Simulation summary

We ran r2SCAN+rVV10 on orthorhombic LiB₃O₅(210) on SiO₂(101) (P4₁2₁2) and found that its shortest distance across the interface is 1.33 angstrom.
When bcc V(100) on cubic ZnGa₂O₄(100) is calculated with r2SCAN+rVV10, the shortest distance across the interface is 1.91 angstrom and the interface dipole Δ is -1.37 eV.
We ran r2SCAN+rVV10 on tetragonal Ta₄N₅(001) on M'-GdTaO₄(11-1) and found that its shortest distance across the interface is 2.01 angstrom and its interface dipole Δ is -0.66 eV.
When L12 NbIr₃(110) on rhombohedral LaAlO₃(10-14) is calculated with r2SCAN+rVV10, the shortest distance across the interface is 1.95 angstrom and the interface dipole Δ is 0.05 eV.
We ran r2SCAN+rVV10 on cubic SrTiO₃(100) on cubic Si(100) and found that its minimum film–substrate interatomic distance is 1.73 angstrom and its interface dipole Δ is -3.86 eV.
We ran r2SCAN+rVV10 on P63/mmc Dy(10-10) on Cmcm InVO4(011) and found that its shortest distance across the interface is 2.16 angstrom and its interface dipole Δ is -1.36 eV.
When tetragonal Ti₅Si₄(100) on trigonal La₂O₂S(0001) is calculated with r2SCAN+rVV10, the shortest distance across the interface is 1.83 angstrom and the interface dipole Δ is 1.63 eV.
When Cmcm ZrSi2(001) on C2/c NdNbO4(010) is calculated with r2SCAN+rVV10, the shortest distance across the interface is 1.82 angstrom and the interface dipole Δ is 0.94 eV.
We ran r2SCAN+rVV10 on rhombohedral NiS(11-20) on SnSe(010) (Cmcm) and found that its shortest distance across the interface is 2.81 angstrom and its interface dipole Δ is 0.92 eV.
When Pm-3m YPt3(100) on I-42m Cu2ZnGeSe4(001) is calculated with r2SCAN+rVV10, the shortest distance across the interface is 2.42 angstrom and the interface dipole Δ is -0.77 eV.
We ran r2SCAN+rVV10 on rock-salt NdS(100) on orthorhombic Ta₃N₅(001) and found that its shortest distance across the interface is 2.35 angstrom and its interface dipole Δ is -0.67 eV.
We ran r2SCAN+rVV10 on B2 VTc(110) on rhombohedral RbSmS₂(10-14) and found that its shortest distance across the interface is 2.43 angstrom and its interface dipole Δ is 2.24 eV.
We ran r2SCAN+rVV10 on tetragonal NbP(101) on monoclinic B₄C(010) and found that its shortest distance across the interface is 1.83 angstrom and its interface dipole Δ is 0.16 eV.
When orthorhombic HfSi₂(010) on c-BN(100) is calculated with r2SCAN+rVV10, the shortest distance across the interface is 2.00 angstrom and the interface dipole Δ is -0.96 eV.
We ran r2SCAN+rVV10 on orthorhombic MoP₂(010) on wurtzite-derived Zn₂PN₃(100) and found that its shortest distance across the interface is 1.77 angstrom and its interface dipole Δ is 0.69 eV.
When Cmcm BaPd(010) on F-43m InSb(110) is calculated with r2SCAN+rVV10, the shortest distance across the interface is 2.59 angstrom and the interface dipole Δ is -2.13 eV.
When hcp Tl(0001) on cubic BaS(100) is calculated with r2SCAN+rVV10, the shortest distance across the interface is 3.02 angstrom and the interface dipole Δ is 0.99 eV.
We ran r2SCAN+rVV10 on hexagonal Pr(0001) on cubic BP(111)B and found that its shortest distance across the interface is 2.95 angstrom and its interface dipole Δ is -1.59 eV.
We ran r2SCAN+rVV10 on hexagonal CuScO₂(11-20) on cubic MgAl₂O₄(100) and found that its shortest distance across the interface is 1.78 angstrom.
We ran r2SCAN+rVV10 on P-3m1 CaMg2As2(0001) on P-6c2 BaTiSi3O9(0001) and found that its shortest distance across the interface is 1.91 angstrom and its interface dipole Δ is -1.49 eV.
When AlB2-type YSi₂(10-10) on monoclinic HfSe₃(001) is calculated with r2SCAN+rVV10, the shortest distance across the interface is 2.90 angstrom and the interface dipole Δ is -0.61 eV.
We ran r2SCAN+rVV10 on orthorhombic AuSn₄(010) on cubic LaP(100) and found that its shortest distance across the interface is 2.42 angstrom and its interface dipole Δ is 0.94 eV.
When tetragonal CoPt(100) on cubic Dy₂O₃(110) is calculated with r2SCAN+rVV10, the shortest distance across the interface is 1.88 angstrom and the interface dipole Δ is 2.32 eV.
When cubic TiC(100) on c-BN(110) is calculated with r2SCAN+rVV10, the shortest distance across the interface is 3.03 angstrom and the interface dipole Δ is 0.07 eV.
We ran r2SCAN+rVV10 on Fm-3m NdTe(100) on R-3m Ti8C5(01-12) and found that its shortest distance across the interface is 2.60 angstrom.
We ran r2SCAN+rVV10 on tetragonal Zr₉S₂(001) on cubic MgS(100) and found that its shortest distance across the interface is 2.62 angstrom and its interface dipole Δ is 0.64 eV.
When cubic RuAl(110) on rhombohedral MgPdF₆(01-12) is calculated with r2SCAN+rVV10, the shortest distance across the interface is 1.74 angstrom and the interface dipole Δ is -2.84 eV.
When TaN(10-11) (P-62m) on tetragonal BaO₂(001) is calculated with r2SCAN+rVV10, the shortest distance across the interface is 1.94 angstrom and the interface dipole Δ is -0.47 eV.
We ran r2SCAN+rVV10 on tetragonal TiAl(101) on SnSe(100) (Pnma) and found that its shortest distance across the interface is 2.43 angstrom and its interface dipole Δ is 0.13 eV.
When cubic LaRh₂(110) on chalcopyrite AgInTe₂(110) is calculated with r2SCAN+rVV10, the shortest distance across the interface is 2.61 angstrom and the interface dipole Δ is -0.76 eV.
When P63/mmc Cr2AlC(0001) on F-43m ScPtSb(110) is calculated with r2SCAN+rVV10, the shortest distance across the interface is 2.47 angstrom and the interface dipole Δ is 0.61 eV.
We ran r2SCAN+rVV10 on hexagonal TaB₂(10-11) on rhombohedral GeTe(11-20) and found that its shortest distance across the interface is 2.13 angstrom and its interface dipole Δ is -0.23 eV.